With LDA, we obtain for the (110) face of tetragonal Sc1 V2 in I4/mmm (11.2 Å film) (remark: doubtful: it includes the strain energy of another functional's geometry) a specific surface energy of 2.19 J/m2.
Calculations on the (110) surface of TiWN in I41md (8.9 Å film) with PBEsol yield a specific surface energy of 3.17 J/m2.
Calculations on the (100) face of tetragonal Pd1 Zn3 in I4/mmm (3.7 Å film) with PBEsol yield a specific surface energy of 1.44 J/m2.
Calculations on the (100) face of K2NiF4-type Ba<sub>2</sub>SnO<sub>4</sub> (8.3 Å film) with HSE06 yield a specific surface energy of 0.85 J/m2.
With PBEsol, we obtain for the (010) face of orthorhombic As2 Pd3 in Ibam (15.4 Å film) a specific surface energy of 0.76 J/m2.
With LDA, we obtain for the (0001) face of rhombohedral I3 In1 Sn1 in R-3 (7.8 Å film) (remark: doubtful: it includes the strain energy of another functional's geometry) a specific surface energy of 0.14 J/m2.
With PET-OMat-S (machine-learned potential), we obtain for the (11-20) face of trigonal Ga2 Mn1 Ni3 in P-3m1 (8.1 Å film) a specific surface energy of 1.41 J/m2.
With HSE06, we obtain for the (110) face of tetragonal K2 Ni1 O2 in I4/mmm (5.5 Å film) a specific surface energy of 0.18 J/m2.
Calculations on the (110) face of tetragonal Ag3 Cu2 in I4/mmm (7.9 Å film) with HSE12s (remark: doubtful: it includes the strain energy of another functional's geometry) yield a specific surface energy of 0.91 J/m2.
Calculations on the (100) surface of ThOsSi3 in I4mm (8.4 Å film) with SevenNet-l3i5 (machine-learned potential) yield a specific surface energy of 1.22 J/m2.
With PBEsol, we obtain for the (100) face of tetragonal Cu2 Ge2 U1 in I4/mmm (4.0 Å film) a specific surface energy of 1.65 J/m2.
Calculations on the (010) surface of RaAg2SnS4 in I222 (3.6 Å film) with SCAN+rVV10 (remark: doubtful: it includes the strain energy of another functional's geometry) yield a specific surface energy of 0.37 J/m2.
Calculations on the (110) surface of TiTa2C2 in C2/c (13.3 Å film) with r2SCAN yield a specific surface energy of 3.47 J/m2.
With SevenNet-l3i5 (machine-learned potential), we obtain for the (110) surface of AuZnGe in F-43m (8.6 Å film) a specific surface energy of 0.53 J/m2.
Calculations on the (11-20) surface of Cd4ZnS4Te in R3m (8.3 Å film) with r2SCAN yield a specific surface energy of 0.29 J/m2.
Calculations on the (101) face of tetragonal Au2 Ti1 in I4/mmm (15.8 Å film) with WC (remark: doubtful: it includes the strain energy of another functional's geometry) yield a specific surface energy of 2.09 J/m2.